- an O vacancy with added H near the interface of amorphous SiO2 on amorphous InGaZnO4 (model 2), 0.5 Å into the amorphous InGaZnO4 from interface 2: HISS (remark: one site in one model; shallow levels aren't counted; the passivant doesn't stay bonded at the defect; includes a wider rearrangement of the stack) stable defect charge at E$_F$ − E$_V$ = 0, with E$_V$ that of a-InGaZnO$_4$ 3 e, stable charge state with the Fermi level at the conduction band minimum of a-InGaZnO$_4$ 1 e
- O_i near the a-Al$_2$O$_3$/a-InGaZnO$_4$ interface, 0.5 Å into the amorphous InGaZnO4 from interface 1, bonded to 1 O at charge +2, bonded to 2 Ga + 1 Zn at charge -2: hybrid DFT (HSE06) (remark: one site in one model; shallow levels aren't counted; includes a wider rearrangement of the stack; the defect moves or rebonds away from this site) stable defect charge at E$_F$ − E$_V$ = 0, with E$_V$ that of a-InGaZnO$_4$ 2 e, stable charge state with the Fermi level at the conduction band minimum of a-InGaZnO$_4$ -2 e